Mn2YBiO6 [R3], on the lattice of Mg2YBiO6; r2SCAN meta-GGA; magnetic moment 0.80 μ_B/atom
cubic Hf3NbC4 [Pm-3m]; HSE06 hybrid DFT; Poisson's ratio (Voigt–Reuss–Hill average) 0.194; speed of sound (longitudinal, polycrystalline) 6.833 km s⁻¹; polycrystalline transverse sound velocity 4.212 km s⁻¹; Debye temperature from elastic constants 603.0 K
tetragonal PtZnC4N4 [P4_2/mcm]; HISS (remark: without LO-TO splitting); maximum zone-center phonon frequency (no LO-TO splitting) 2407 cm^-1
orthorhombic Cs4PdPtH4 [Cmmm]; DFT-LDA; formation energy -0.35 eV per atom
trigonal AlPbO3 [P-31m]; HSE06 hybrid DFT; lattice constant a 5.042 Å; unit-cell edge length c 6.680 Å; density 6.373 g/cm³; average nearest-neighbour interatomic distance 1.932 Å; minimum first-shell distance around Pb 2.065 Å; first-shell Pb bond distance (max.) 2.065 Å
rhombohedral ScAsO3 [R3m]; DFT-LDA (remark: without LO-TO splitting); maximum zone-center phonon frequency (no LO-TO splitting) 747 cm^-1
CuNb2S5O [P1], +1.5% uniaxial strain along [010]; HSE12s; mean atomic volume 21.6 Å³ per atom
In2Ga2S3Se [P3m1]; HSE06+D3; mean atomic volume 25.1 Å³ per atom
Co2NbSi2 [I4/mmm], on the lattice of Co2HfSi2; DFT-LDA; DOS within ~0.2 eV of E_F 0.658 states/eV per atom
rhombohedral ordered Cd0.8Mg0.2Te [R-3m]; DFT (PBEsol); bulk modulus K 55 GPa
tetragonal Au4SnSb [P4mm]; HISS; calculated bandgap energy 0.00 eV
tetragonal NbTi2Ru [P4/mmm]; r2SCAN meta-GGA; formation energy -0.40 eV per atom